NbNi3 (Pmmn), (100) surface, no spin | DFT (PBE) | surface energy 2.54 J/m²
(210)-oriented SnZrNi2 surface (Fm-3m), non-spin-polarized | r2SCAN meta-GGA | surface energy 1.81 J/m²
(121)-oriented BiYO4 surface (C2/c) | r2SCAN+rVV10 | surface energy 1.21 J/m²
Au5Ga (P63/mcm), (11-21) surface | r2SCAN meta-GGA | surface energy 0.77 J/m²
(10-12)-oriented lutetium surface (P63/mmc) | DFT (PBE) | surface energy 1.14 J/m²
(100)-oriented Rh2CaB2 surface (Fddd) | r2SCAN meta-GGA | surface energy 1.79 J/m²
(0001)-oriented Au3La2CsSi3 surface (P-6m2) | DFT (PBE) | surface energy 0.28 J/m²
(0001)-oriented Hf2N2Po surface (P-3m1), same orientation, cut at a different position | r2SCAN+rVV10 | surface energy 1.21 J/m²
ScBe5 (P6/mmm), (10-10) surface | r2SCAN meta-GGA | surface energy 2.29 J/m²
CsPt2 (Cmmm), (111) surface | DFT (PBE) | surface energy 0.14 J/m²
(0001)-oriented Th2Na3KP4 surface (P-3m1) | r2SCAN+rVV10 | surface energy 0.20 J/m²
Pd3PaSe4 (P42/mmc), (001) surface, another cut | r2SCAN+rVV10 | surface energy 1.16 J/m²
(210)-oriented B2 GaRu surface (Pm-3m) | DFT (PBE) | surface energy 1.96 J/m²
(111)-oriented GaNi2Mg surface (Fm-3m), non-spin-polarized | r2SCAN meta-GGA | surface energy 1.60 J/m²
(001)-oriented HgHf2 surface (I4/mmm) | r2SCAN+rVV10 | surface energy 1.77 J/m²
(010)-oriented DyCa2Si3 surface (Cmcm) | r2SCAN meta-GGA | surface energy 0.55 J/m²
Ca6AlSbO2 (P4/mmm), (100) surface | r2SCAN meta-GGA | surface energy 0.77 J/m²
(001)-oriented Rh3Nb2Li2 surface (I4/mmm) | r2SCAN+rVV10 | surface energy 0.52 J/m²
(010)-oriented TlLiCl4 surface (P21/c) | r2SCAN+rVV10 | surface energy 0.23 J/m²
(100)-oriented SnZr3B surface (Pm-3m) | r2SCAN+rVV10 | surface energy 1.77 J/m²
BaNiSn3 (I4mm), (112) surface, no spin | r2SCAN+rVV10 | surface energy 0.82 J/m²
(100)-oriented La8Sb7 surface (Fm-3m) | r2SCAN meta-GGA | surface energy 0.53 J/m²
(103)-oriented Pt2LaSi2 surface (P4/nmm) | r2SCAN meta-GGA | surface energy 1.31 J/m²
(10-10)-oriented Ta6N2H surface (P-31m) | r2SCAN meta-GGA | surface energy 2.62 J/m²